Calculated properties

Within the study of a defect (r2SCAN+rVV10, against HSE06's band edges), lithium substituting for beryllium in Be3TeSe2 (space group P3m1, no. 156) is found to have a defect formation energy at mid-gap under the most favorable growth conditions of -0.30 eV.
Hydrogen at an interstitial site in BeGaAlSbAsTe (space group P3m1, no. 156) was studied in the study of a defect (r2SCAN+rVV10, against HSE06's band edges), where its defect formation energy at mid-gap under the most favorable growth conditions equals 1.01 eV.
Sodium at an interstitial site in lutetium oxyfluoride (space group P4/nmm, no. 129) was studied in the study of a defect (r2SCAN, against HSE06's band edges, with one trapped carrier's self-interaction removed), where its defect formation energy at mid-gap under the most favorable growth conditions equals 0.82 eV and its Na_i formation energy (EF at midgap, elemental Na reference) equals 0.82 eV.
Beryllium substituting for aluminum in MgAl2Te2S2 (space group P-3m1, no. 164) was studied in the study of a defect (r2SCAN+rVV10, against HSE06's band edges, with one trapped carrier's self-interaction removed), where its defect formation energy at mid-gap under the most favorable growth conditions equals 0.57 eV.
Within the study of a defect (r2SCAN, against HSE06's band edges), interstitial H in GaI (space group Cmcm) is found to have a defect formation energy at mid-gap under the most favorable growth conditions of 1.08 eV.
Hydrogen at an interstitial site in Ca3SnO (space group R-3m, no. 166) was studied in the study of a defect (r2SCAN, against HSE06's band edges), where its defect formation energy at mid-gap under the most favorable growth conditions equals 0.65 eV.
Within the study of a defect (r2SCAN, against HSE06's band edges), phosphorus substituting for sulfur in K2Li2Zn3S5 (space group I-4, no. 82) is found to have a defect formation energy at mid-gap under the most favorable growth conditions of 0.95 eV, an acceptor-related photoluminescence band maximum ħω_max of 1.60 eV and a classical barrier for nonradiative carrier capture of 0.95 eV.
Within the study of a defect (r2SCAN, against HSE06's band edges), potassium substituting for barium in BaPbTe2 (space group Fd-3m, no. 227) is found to have a defect formation energy at mid-gap under the most favorable growth conditions of -0.48 eV.